Calculated properties

HSE06 ΔSCF on r2SCAN+rVV10 geometries run on bare monoclinic-phase HfO2 (001) substrate, Si atom (bonded to 4 F, and to O of the surface) of intact adsorbed SiF4, adsorption density 0.95 nm⁻² (remark: its lab check passed, but had no case like this; the surface is metastable, as it has a lower form; at best metastable, as a reacted form is lower; a bond of the surface opens) finished: core-level Si 2p3/2 binding energy (from the vacuum level of the adsorbate-free surface, calibrated to one measured line) = 110.23 eV
rev-vdW-DF2 run on CHCHCCHCHCHO adsorbed on the Rh(100) surface finished: shortest bond from adsorbate C to surface Rh = 2.02 Å, shortest bond from adsorbate H to surface Rh = 1.84 Å, shortest bond from adsorbate O to surface Rh = 2.14 Å, longest C-C bond length within the adsorbate = 1.45 Å, C-H bond length within the adsorbate = 1.17 Å, C-O bond length within the adsorbate = 1.34 Å
HSE06 hybrid DFT run on m-zirconium dioxide, substitutional niobium on the zirconium site complexed with the hydrogen interstitial (Nb_Zr–H_i), charge +1, spin 1/2, about C1 symmetry, nucleus: Zr with 7 O at 2.05 to 2.26 Å, 3.41 Å from the atom with the most spin (remark: not checked against measurements) finished: quadrupole coupling eQVzz/h of ⁹¹Zr = -24.9 MHz, field-gradient asymmetry η = 0.18
PBEsol ΔSCF on r2SCAN+rVV10 geometries run on pristine GaAs (110) facet, surface Ga atom (bonded to 3 As, and to C of the adsorbate; 0.3 Å below the adsorbate-free surface's top heavy atom) beside intact adsorbed Pt(MeCp)Me3, adsorption density 0.74 nm⁻² (remark: its lab check passed, but had no case like this; partly dissociated, with a bond stretched by over 18%; its calibration, in a metal, may not carry over) finished: core-level Ga 2p3/2 binding energy (from the vacuum level of the adsorbate-free surface, calibrated to one measured line) = 1121.42 eV
HISS run on low quartz (silica), substitutional aluminum on the silicon site complexed with substitutional arsenic on the silicon site (Al_Si–As_Si), net magnetization 1 μB (q = -1), 0 μB (q = -2) (remark: one charge is never the lowest (negative U); the pair isn't bound at some charges; this method missed its lab check) finished: transition level above valence band (-1/-2) = 6.17 eV, transition level below conduction band (-1/-2) = 2.80 eV
r2SCAN meta-GGA run on BN (boron nitride) (F-43m), substitutional Be on the B site at a perfect screw dislocation, Burgers vector 1/2⟨110⟩, line along ⟨110⟩, lowest-energy core found, one defect per 10.2 Å of dislocation line (remark: this method missed its lab check in Si) finished: binding energy to the dislocation (positive if they attract, Fermi level 1.66 eV above the valence band) = 0.71 eV, binding energy to the dislocation (positive if they attract, Fermi level 3.68 eV above the valence band) = 0.71 eV
r2SCAN meta-GGA run on CuPd (Pm-3m), tensile loading in the [100] direction, uniaxial stress state finished: volume change (at 1% tensile strain) = 0.1 %, volume change (at 2.5% tensile strain) = 0.2 %
r2SCAN-D4/SMD//B3LYP-D4 run on NH3-facilitated splitting of the Si–N linkage of Si(NH2)(OH)2-NH2 (a molecular model of silicon nitride) by water in aqueous media, 3 additional explicit H₂O, etchant at 1 mol L⁻¹, associative reaction path (remark: this method missed its lab check; in ωB97M-V/SMD it lies below a neighboring minimum, so is no barrier from that side) finished: Gibbs energy of the second transition state relative to the separated reactants (H transfer, 25 °C) = -0.7 kJ/mol